| crystal | space group | case | functional | result |
|---|---|---|---|---|
| B2 RhGa | Pm-3m | (211) surface | r²SCAN | work function 4.52 eV |
| SrBeF4 | I41/a | - | r2SCAN0 | ΔHf -4.00 eV/atom |